Calculated properties

rev-vdW-DF2 gives monoclinic LiSbS2 in Cm an enthalpy of formation of -0.7 eV/atom. r²SCANh predicts that orthorhombic barium palladium oxide BaPdO2 in Cmcm has an enthalpy of formation of -1.8 eV/atom. r²SCAN predicts that rhombohedral lithium scandium niobium carbide Li3Sc3Nb2C4 in R-3m has an enthalpy of formation of -0.5 eV/atom. r²SCAN+rVV10 gives cubic rubidium lead bromide Rb2PbBr6 in Fm-3m an enthalpy of formation of -1.2 eV/atom.